Crystal, Space group, System, Functional, Remark, Result
MgO, Fm-3m, "C on O's site, charge -2, no free-carrier scattering, 1e20 defects/cm³", PBEsol (partly with r²SCAN force constants) + T-matrix and Boltzmann transport, the same calculation in r2SCAN missed its lab check on dopants that give free carriers; the defect's scattering is probably a little low, mean phonon-defect scattering rate (2 THz) 0.15 ns⁻¹; mean phonon-defect scattering rate (3 THz) 0.77 ns⁻¹; mean phonon-defect scattering rate (4 THz) 3.8 ns⁻¹; mean phonon-defect scattering rate (6 THz) 64 ns⁻¹; mean phonon-defect scattering rate (8 THz) 160 ns⁻¹; mean phonon-defect scattering rate (12 THz) 180 ns⁻¹
bromellite (BeO), -, "vacancy on the O sublattice, q = +2, n_def = 1 × 10²⁰ cm⁻³, no scattering by free carriers", PBEsol (partly with r²SCAN force constants) + T-matrix and Boltzmann transport, the same calculation in r2SCAN missed its lab check on dopants that give free carriers; the defect's scattering is probably a little low; a lower structure may have been missed; this charge state may not be the stable one, mean phonon-defect scattering rate (3 THz) 2.0 ns⁻¹; mean phonon-defect scattering rate (4 THz) 6.6 ns⁻¹; mean phonon-defect scattering rate (6 THz) 42 ns⁻¹; mean phonon-defect scattering rate (8 THz) 130 ns⁻¹; mean phonon-defect scattering rate (12 THz) 140 ns⁻¹; mean phonon-defect scattering rate (16 THz) 160 ns⁻¹
wurtzite GaN, P63mc, "O on N's site, charge +1, no free-carrier scattering, 1e20 defects/cm³", r²SCAN + T-matrix and Boltzmann transport, this method missed its lab check on dopants that give free carriers; the defect's scattering is probably a little low, mean phonon-defect scattering rate (1 THz) 0.0049 ns⁻¹; mean phonon-defect scattering rate (1.5 THz) 0.028 ns⁻¹; mean phonon-defect scattering rate (2 THz) 0.10 ns⁻¹; mean phonon-defect scattering rate (3 THz) 0.83 ns⁻¹; mean phonon-defect scattering rate (4 THz) 7.6 ns⁻¹; mean phonon-defect scattering rate (6 THz) 17 ns⁻¹
cubic BAs, F-43m, "Sb atom occupying a B lattice site (Sb_B), q = +2, n_def = 1 × 10²⁰ cm⁻³, no scattering by free carriers", HSE06 (partly with r²SCAN force constants) + T-matrix and Boltzmann transport, "the same calculation in r2SCAN missed its lab check on dopants that give free carriers; from a small supercell, whose images affect the defect strongly", mean phonon-defect scattering rate (1.5 THz) 0.87 ns⁻¹; mean phonon-defect scattering rate (2 THz) 4.4 ns⁻¹; mean phonon-defect scattering rate (3 THz) 240 ns⁻¹; mean phonon-defect scattering rate (4 THz) 73 ns⁻¹; mean phonon-defect scattering rate (6 THz) 63 ns⁻¹; mean phonon-defect scattering rate (8 THz) 40 ns⁻¹